First-principles data

HSE06 gives wurtzite AlN in which Hf replaces 2.08% of the cations and C replaces 2.08% of the anions (0 GPa, Al47HfCN47 quasirandom supercell, single configuration) (remark: the same calculation in r2SCAN+rVV10 missed its lab check) an electromechanical coupling kt² of 8.5 %.
LDA gives wurtzite Ga0.75Sc0.25N alloyed with Gd at 4.17% of the cation sites (0 GPa, Ga34Sc12Gd2N48 quasirandom supercell, single configuration) (remark: not checked against measurements) an electromechanical coupling kt² of 9.6 %.
LDA predicts that wurtzite GaN alloyed with Y at 33.3% of the cation sites (0 GPa, Ga32Y16N48 quasirandom supercell, single configuration) (remark: not checked against measurements) has an electromechanical coupling kt² of 11.9 %.
HSE06 predicts that wurtzite AlN:Mg,Zr (12.5 cation% Mg, 12.5 cation% Zr, substituted as whole cation columns along c) (variable-cell relaxation to zero stress, Al36Mg6Zr6N48 supercell) (remark: the same calculation in r2SCAN+rVV10 missed its lab check) has an electromechanical coupling kt² of 11.5 %.